* cubic scandium nitride, (110) face, 11.2 Å thick layer: DFT-LDA (remark: doubtful: it includes the strain energy of another functional's geometry) surface formation energy 3.13 J m-2
* tetragonal Cd3F2Br4 [I4/mmm]: GGA-PBE G_H 9.10 GPa, E_Hill 24.48 GPa, C11 39.44 GPa, C12 18.99 GPa, C13 10.47 GPa
* tetragonal ZrZn2Ga [P4/mmm], Zn_Zr×, 32 atoms/cell: GGA-PBEsol DOS near E_F (about ±0.4 eV) 0.373 states/eV per atom
* GeSe (germanium selenide), 2D slab: HSE06@PBE E_vac − E_CBM 3.19 eV
* rhombohedral PtNiCuAl3 [R3m], Pb_Pt, 14.3% Pb doping: r²SCAN DOS near E_F (about ±0.4 eV) 0.473 states/eV per atom
* tetragonal KMnP [P4/nmm], (100) face, 9.5 Å thick layer: GGA-PBE (remark: not the ground state) surface formation energy 0.64 J m-2
* β-brass (CuZn) [Pm-3m]: GGA-PBEsol DOS near E_F (about ±0.4 eV) 0.254 states/eV per atom
* monoclinic Ni3Cd2Sn2 [C2/m], (110) face, 7.7 Å thick layer: DFT-LDA (remark: doubtful: it includes the strain energy of another functional's geometry) surface formation energy 1.59 J m-2